Calculated properties

A random alloy of Fe<sub>x</sub>Ta<sub>1−x</sub>B (x = 0.5) in #63 was studied in DFT (r2SCAN), where its mean absolute spin magnetic moment within Fe atomic spheres equals 2.43 μ_B.